Within RPBE//r2SCAN+rVV10, the reaction Al(NH3)* + NH3(g) → Al(NH3)2* at a top Al atom (originally bonded to 5 F) on 5-fold site of α-AlF3(01-12) (lateral cell area of 1.92 nm²) (remark: not checked against measurements; a state may be metastable) is found to have a ligand uptake energy (negative = exothermic) of 0.98 eV.

The reaction HfBr* + F* + SiBr4(g) → HfBr2* + SiFBr3(g) at a top Hf atom (originally bonded to 6 F) on glassy HfF4 (lateral cell area of 1.39 nm²) was studied in rev-vdW-DF2//r2SCAN+rVV10 (remark: not checked against measurements; one site of one small amorphous model), where its ligand uptake energy (negative = exothermic) equals -0.18 eV.

The reaction Al* + F* + SiCl4(g) → AlCl* + SiFCl3(g) at a top Al atom (originally bonded to 2 O and 2 F) on amorphous Al2O3 with 7.2 F/nm² (lateral cell area of 1.11 nm²) was studied in ωB97M-V//r2SCAN+rVV10 (remark: not checked against measurements; one patch of a glass that a learned potential made; the surface is metastable, as it has a lower form), where its ligand uptake energy (negative = exothermic) equals -0.32 eV.

Within HSE06-D3(BJ)//r2SCAN+rVV10, the reaction Hf* + Cl* + CH3SH(g) → Hf(SCH3)* + HCl(g) at a top Hf atom (originally bonded to 4 O and 3 Cl) on chlorinated monoclinic HfO2(-111), with 9.2 Cl per nm² (1.31 nm² cell) (remark: not checked against measurements; includes the strain of a crowded layer; may include a rearrangement of the surface) is found to have a ligand uptake energy (negative = exothermic) of 0.07 eV.

The reaction Zr* + F* + SiCl4(g) → ZrCl* + SiFCl3(g) at a top Zr atom (originally bonded to 6 F) on (-111) face of β-ZrF4 (lateral cell area of 1.80 nm²) was studied in r2SCAN+rVV10 (remark: not checked against measurements), where its ligand uptake energy (negative = exothermic) equals -0.27 eV.

Within RPBE//r2SCAN+rVV10, the reaction Hf(acac)* + Hacac(g) → Hf(acac)2* + H* (on O) at a top Hf atom (originally bonded to 6 O) on unmodified (-111) face of monoclinic-phase HfO2 (lateral cell area of 1.31 nm²) (remark: not checked against measurements; a state may be metastable; crowded by its periodic images) is found to have a ligand uptake energy (negative = exothermic) of -0.21 eV.

The reaction Zr(CF3COO)2* + F* + CF3COOH(g) → Zr(CF3COO)3* + HF(g) at a top Zr atom (originally bonded to 6 F) on (100) face of β-ZrF4 (lateral cell area of 1.54 nm²) was studied in r2SCAN+rVV10 (remark: not checked against measurements), where its ligand uptake energy (negative = exothermic) equals -0.30 eV.

Within HSE06-D3(BJ)//r2SCAN+rVV10, the reaction Sn(tfac)2* + Htfac(g) → Sn(tfac)3* + H* (on O) (tfac = trifluoroacetylacetonate) at a top Sn atom (originally bonded to 5 O) on (110)-oriented rutile SnO2 with a bare surface (lateral cell area of 1.29 nm²) (remark: not checked against measurements; a state may be metastable; crowded by its periodic images; sensitive to the slab's thickness) is found to have a ligand uptake energy (negative = exothermic) of -0.78 eV.

The reaction Zn* + en(g) → Zn(en)* (en = ethylenediamine) at a top Zn atom (originally bonded to 4 F and 1 O) on surface-fluorinated wurtzite ZnO(10-10), θ(F) = 11.9 nm⁻² (lateral cell area of 1.34 nm²) was studied in r2SCAN+rVV10 (remark: not checked against measurements; the surface is metastable, as it has a lower form), where its ligand uptake energy (negative = exothermic) equals -2.26 eV.

Within r2SCAN+rVV10, the reaction La* + F* + SiH4(g) → LaH* + SiH3F(g) at a top La atom (originally bonded to 9 F) on LaF3(0001) slab (lateral cell area of 1.33 nm²) (remark: not checked against measurements) is found to have a ligand uptake energy (negative = exothermic) of 1.15 eV.

The reaction Ga(OiPr)* + F* + iPrOH(g) → Ga(OiPr)2* + HF(g) at a top Ga atom (originally bonded to 3 F and 2 O) on fluorinated β-Ga2O3(010) with 11.6×10¹⁴ F/cm² (lateral cell area of 1.37 nm²) was studied in HSE06-D3(BJ)//r2SCAN+rVV10 (remark: not checked against measurements; a state may be metastable; the surface is metastable, as it has a lower form), where its ligand uptake energy (negative = exothermic) equals -0.08 eV.

The reaction In* + F* + HI(g) → InI* + HF(g) at a top In atom (originally bonded to 3 O and 3 F) on fluorinated bixbyite In2O3(111), with 3.4 F per nm² (1.78 nm² cell) was studied in ωB97M-V//r2SCAN+rVV10 (remark: not checked against measurements), where its ligand uptake energy (negative = exothermic) equals -0.66 eV.